[HSE06 on r2SCAN geometries] a-In-Ga-O (cation ratio In:Ga = 1:1), Ga atom (with a share of the trapped electrons; neighbours O at 1.83, 1.85 and 1.94 Å; nearest metal In at 2.57 Å; 1.59 Å from the defect) at an O vacancy (charge 0; the missing O was bonded to 1 In and 2 Ga; nearest metals In at 1.3 Å, Ga at 1.6 Å, In at 3.5 Å, Ga at 3.5 Å and Ga at 3.5 Å) (remark: such values missed their lab check; a learned potential made the glass; includes a lasting rearrangement of the glass): nuclear quadrupole coupling constant C_Q of ⁷¹Ga = 19.3 MHz, quadrupolar asymmetry parameter ηQ = 0.70
[LAK on r2SCAN geometries] amorphous In-Ga oxide (In:Ga = 1:5), Ga atom (with a share of the trapped electrons; neighbours O at 1.94, 2.00, 2.01 and 2.20 Å; nearest metal Ga at 2.54 Å; 3.38 Å from the defect) at interstitial H (charge -1; as a hydroxyl; nearest metals Ga at 2.4 Å, Ga at 2.5 Å, Ga at 2.5 Å, Ga at 2.7 Å and Ga at 2.8 Å) (remark: such values missed their lab check; a learned potential made the glass; metals trap two of the electrons, and in HSE06 such forms are almost never as stable as charge +1): nuclear quadrupole coupling constant C_Q of ⁷¹Ga = -15.3 MHz, quadrupolar asymmetry parameter ηQ = 0.12
[r²SCAN] amorphous form of InGaZnO4, Ga atom (bonded to 4 O; 3.19 Å from the defect) at an O vacancy holding one H (charge -1; as H on metal; the missing O was bonded to 2 Ga and 1 Zn; nearest metals Ga at 1.5 Å, Ga at 1.5 Å, Zn at 2.0 Å, Zn at 3.8 Å and In at 3.8 Å) (remark: such values missed their lab check; a learned potential made the glass; metals trap two of the electrons, and in HSE06 such forms are almost never as stable as charge +1): nuclear quadrupole coupling constant C_Q of ⁷¹Ga = 13.0 MHz, quadrupolar asymmetry parameter ηQ = 0.23
[LAK on r2SCAN geometries] amorphous In-Ga-Zn-O (In:Ga:Zn = 1:2:1), Ga atom (bonded to 5 O at 1.84 to 2.14 Å), quenched, defect-free, sample ID 7 (remark: such values missed their lab check; a learned potential made the glass): nuclear quadrupole coupling constant C_Q of ⁷¹Ga = 14.9 MHz
[r²SCAN] amorphous In-Ga oxide (In:Ga = 1:2), Ga atom (bonded to 6 O; to 5 O without the defect; 3.04 Å from the defect) at an O vacancy (charge +2; the missing O was bonded to 1 In and 2 Ga; nearest metals Ga at 1.7 Å, Ga at 2.0 Å, In at 2.5 Å, Ga at 3.0 Å and Ga at 3.0 Å) (remark: such values missed their lab check; a learned potential made the glass): nuclear quadrupole coupling constant C_Q of ⁷¹Ga = 21.9 MHz, quadrupolar asymmetry parameter ηQ = 0.44
[r2SCAN with semicore states] amorphous In-Ga-Zn-O (In:Ga:Zn = 1:4:1), Ga atom (bonded to 4 O at 1.82 to 1.90 Å), quenched, defect-free, sample ID 5 (remark: such values missed their lab check; a learned potential made the glass): nuclear quadrupole coupling constant C_Q of ⁷¹Ga = -16.3 MHz
[LAK on r2SCAN geometries] a-Ga-Zn-O (cation ratio Ga:Zn = 1:1), Ga atom (bonded to 5 O at 1.81 to 2.02 Å), quenched, defect-free, sample ID 3 (remark: such values missed their lab check; a learned potential made the glass): nuclear quadrupole coupling constant C_Q of ⁷¹Ga = -16.1 MHz
[r²SCAN] amorphous form of Ga2O3, Ga atom (bonded to 5 O; 3.19 Å from the defect) at an O vacancy (charge +2; the missing O was bonded to 4 Ga; nearest metals Ga at 2.0 Å, Ga at 2.1 Å, Ga at 2.5 Å, Ga at 2.7 Å and Ga at 3.1 Å) (remark: such values missed their lab check; a learned potential made the glass): nuclear quadrupole coupling constant C_Q of ⁷¹Ga = -12.3 MHz, quadrupolar asymmetry parameter ηQ = 0.83
[HSE06 on r2SCAN geometries] a-In-Ga-O (cation ratio In:Ga = 2:1), Ga atom (neighbours O at 1.84, 1.87, 1.92 and 1.97 Å; H at 1.73 Å; nearest metal In at 3.11 Å; 1.73 Å from the defect) at an O vacancy with one H 4.3 Å away (charge -1; as H on metal; the missing O was bonded to 2 In and 1 Ga; the metals nearest to the vacant site are In at 1.8 Å, In at 2.0 Å, In at 2.2 Å, In at 2.3 Å and In at 3.8 Å) (remark: such values missed their lab check; a learned potential made the glass; it may ionize in a larger cell; metals trap two of the electrons, and in HSE06 such forms are almost never as stable as charge +1): nuclear quadrupole coupling constant C_Q of ⁷¹Ga = -10.4 MHz, quadrupolar asymmetry parameter ηQ = 0.23
[r²SCAN] amorphous In-Ga-Zn-O (In:Ga:Zn = 2:1:3), Ga atom (bonded to 4 O; to 5 O without the defect; 3.36 Å from the defect) at an O vacancy (charge 0; the missing O was bonded to 3 In and 1 Zn; nearest metals In at 2.2 Å, In at 2.3 Å, Zn at 2.4 Å, Zn at 3.2 Å and Zn at 3.2 Å) (remark: such values missed their lab check; a learned potential made the glass; it may ionize in a larger cell; includes a lasting rearrangement of the glass): nuclear quadrupole coupling constant C_Q of ⁷¹Ga = 19.0 MHz, quadrupolar asymmetry parameter ηQ = 0.36
[r2SCAN with semicore states] a-Ga-Zn-O (cation ratio Ga:Zn = 5:1), Ga atom (bonded to 5 O at 1.88 to 2.06 Å), quenched, defect-free, sample ID 6 (remark: such values missed their lab check; a learned potential made the glass): nuclear quadrupole coupling constant C_Q of ⁷¹Ga = -6.2 MHz
[r²SCAN] amorphous In-Ga-Zn-O (In:Ga:Zn = 1:3:2), Ga atom (bonded to 4 O; to 5 O without the defect; 3.29 Å from the defect) at an O vacancy (charge 0; the missing O was bonded to 2 In, 1 Ga and 1 Zn; nearest metals In at 1.8 Å, Zn at 1.9 Å, In at 2.3 Å, Zn at 3.2 Å and Ga at 3.2 Å) (remark: such values missed their lab check; a learned potential made the glass; includes a lasting rearrangement of the glass): nuclear quadrupole coupling constant C_Q of ⁷¹Ga = 13.5 MHz, quadrupolar asymmetry parameter ηQ = 0.45
[r2SCAN with semicore states] amorphous In-Ga-Zn oxide (In:Ga:Zn = 2:3:1), Ga atom (bonded to 5 O at 1.89 to 2.01 Å), defect-free, quenched sample 6 (remark: such values missed their lab check; a learned potential made the glass): nuclear quadrupole coupling constant C_Q of ⁷¹Ga = -6.4 MHz
[LAK on r2SCAN geometries] amorphous In-Ga-Zn oxide (In:Ga:Zn = 10:1:1), Ga atom (bonded to 4 O; to 5 O without the defect; 3.58 Å from the defect) at interstitial H (charge -1; as H on metal; nearest metals In at 1.8 Å, Zn at 2.2 Å, In at 2.8 Å, In at 3.2 Å and In at 3.2 Å) (remark: such values missed their lab check; a learned potential made the glass; usually not the lowest form at this charge; includes a lasting rearrangement of the glass): nuclear quadrupole coupling constant C_Q of ⁷¹Ga = 21.5 MHz
[HSE06 on r2SCAN geometries] amorphous In-Ga-Zn-O (In:Ga:Zn = 3:2:1), Ga atom (bonded to 4 O; 3.78 Å from the defect) at an O vacancy holding two H (charge +2; as one H on metal and a hydroxyl; the missing O was bonded to 1 In, 1 Ga and 1 Zn; nearest metals Zn at 1.9 Å, Ga at 1.9 Å, In at 2.3 Å, Ga at 3.3 Å and In at 3.7 Å) (remark: such values missed their lab check; a learned potential made the glass): nuclear quadrupole coupling constant C_Q of ⁷¹Ga = 22.3 MHz
[HSE06 on r2SCAN geometries] a-Ga-Zn-O (cation ratio Ga:Zn = 2:1), Ga atom (with a share of the trapped electrons; neighbours O at 1.87, 1.91 and 2.01 Å; nearest metal Ga at 2.43 Å; 1.79 Å from the defect) at an O vacancy (charge 0; the missing O was bonded to 2 Ga and 2 Zn; nearest metals Ga at 1.6 Å, Ga at 1.8 Å, Zn at 2.5 Å, Zn at 2.6 Å and Zn at 2.8 Å) (remark: such values missed their lab check; a learned potential made the glass): nuclear quadrupole coupling constant C_Q of ⁷¹Ga = -30.0 MHz, quadrupolar asymmetry parameter ηQ = 0.60